AlZnTa<sub>2</sub> (Amm2), +3% equibiaxial strain in (001), other strain components zero | HSE06 hybrid DFT | electronic density of states near the Fermi level (within about 0.2 eV): 0.359 states/eV per atom | mean carrier speed at the Fermi energy: 4.671 10⁵ m/s | E<sub>strain</sub>: 36.94 meV/atom | average in-plane normal stress (+ tensile, − compressive): 11.22 GPa
CuNiLaCa (Amm2) | DFT (PBEsol) | electronic density of states near the Fermi level (within about 0.2 eV): 0.750 states/eV per atom | mean carrier speed at the Fermi energy: 3.474 10⁵ m/s | Hill-averaged shear modulus G<sub>H</sub>: 19.82 GPa | Young's modulus E in the Hill approximation: 52.58 GPa | Poisson's ratio ν<sub>H</sub> in the Hill approximation: 0.327 | polycrystalline longitudinal sound velocity: 3.701 km/s